formula; space group; case; experiment; functional; remark; result
cubic LiZnAs; #216; constrained to the LiZnP lattice; unstrained LiZnAs (F-43m): band gap 1.51 eV; PBEsol0; -; theoretical minimum direct band gap 2.676 eV
AgO; P42/mmc; -; -; BEEF-vdW; -; "electronic DOS in a window of about ±0.2 eV centered on the Fermi energy 0.469 states/eV per atom; ⟨vF⟩ 3.386 10⁵ m/s; directionally averaged bare plasma frequency 3.155 eV; in-plane Drude plasma frequency 2.763 eV; Drude ħω_p (c-axis component) 3.820 eV; mean ρ0 × λ over crystal directions 18.60 10⁻¹⁶ Ω m²"
Zn2TeSe; Cm; +1.6% biaxial strain in the (001) plane; -; Stillinger-Weber (force field); -; cell volume per atom 33.5 A^3/atom
orthorhombic BiSbS₂F₂; #31; -; -; DD-r²SCANH; -; theoretical band gap Eg 2.60 eV
trigonal InAl₅AsSb₅; #156; at 1.5 GPa; -; r2SCAN; without LO-TO splitting; highest Γ-point phonon frequency 370 cm^-1
orthorhombic MnRhPtAu; #47; -; -; r2SCAN; -; "electronic DOS in a window of about ±0.4 eV centered on the Fermi energy 0.876 states/eV per atom; max. Γ phonon freq. (computed cell) 210.0 cm^-1; largest local magnetic moment (spin contribution) 4.188 Bohr magnetons"
orthorhombic Cs₂Pd₃Se₄; #69; -; -; HSE06; -; theoretical band gap Eg 1.89 eV
rhombohedral BaPdInAl; #160; -; -; PBEsol; -; "electronic DOS in a window of about ±0.2 eV centered on the Fermi energy 0.853 states/eV per atom; ⟨vF⟩ 3.770 10⁵ m/s; polycrystalline shear modulus in the Voigt-Reuss-Hill approximation 22.89 GPa; VRH Young's modulus 59.76 GPa; C11 104.7 GPa; C12 38.36 GPa"
tetragonal Pt₂GaSi; #123; -; -; LDA; -; "electronic DOS in a window of about ±0.2 eV centered on the Fermi energy 0.336 states/eV per atom; ⟨vF⟩ 8.000 10⁵ m/s"
tetragonal AgAlSiS₄; #82; -; -; LDA; -; hole conductivity effective mass (directional harmonic mean) 1.015 m0
trigonal SrLaZn₂Ga₂; #164; -; -; HISS; -; theoretical band gap Eg 0.00 eV
HfPtSi; F-43m; -; -; HSE06; -; theoretical minimum direct band gap 2.838 eV
rhombohedral Ta₃Mo₃Sb₂; #155; -; -; rVV10; -; electronic DOS in a window of about ±0.2 eV centered on the Fermi energy 0.566 states/eV per atom
Ge2SSe3; Cm; -; -; rVV10; -; "a-axis lattice constant 11.01 Å; b 6.165 Å; cell parameter along the c axis 6.019 Å; ρ 4.014 g cm⁻³; mean distance to the closest neighbouring atom 2.353 Å; interaxial angle β in the conventional cell 123.0 deg"
Cs2RbAsF6; Fm-3m; +0.8% uniaxial strain along [110]; -; HSE06; without LO-TO splitting; highest Γ-point phonon frequency 478 cm^-1
Nb2Mo3; I4/mmm; -; -; r²SCAN+D3(BJ)+SOC; -; electronic DOS in a window of about ±0.2 eV centered on the Fermi energy 0.518 states/eV per atom
monoclinic Y₂Ga₂AlBAs₆; #5; -; -; LDA; -; ΔHf -0.30 eV/atom
rhombohedral NaLi₂WO₃F₃; #146; -; -; HSE06; -; theoretical band gap Eg 6.32 eV
orthorhombic ZnGaNO; #29; -; -; r²SCAN+rVV10; -; ΔHf -1.19 eV/atom
tetragonal CoSi₂; #140; at 3 GPa; -; PET-OMAD-S (machine-learned potential); without LO-TO splitting; highest Γ-point phonon frequency 436 cm^-1
cubic MoNiAl₂; #225; +2% biaxial strain parallel to (001); -; r2SCAN; -; cell volume per atom 13.7 A^3/atom
hexagonal TaTi₂C₃; #187; -; -; PBEsol; -; "ρ 8.012 g cm⁻³; mean distance to the closest neighbouring atom 2.202 Å; a-axis lattice constant 3.014 Å; cell parameter along the c axis 16.47 Å; ⟨d⟩ from the Ti site to its 6 NNs 2.206 Å"
orthorhombic MgLiTe₂; #38; -; -; r2SCAN; -; cell volume per atom 28.3 A^3/atom
tetragonal YZrSb; #129; -; -; optB88-vdW; -; electronic DOS in a window of about ±0.2 eV centered on the Fermi energy 0.930 states/eV per atom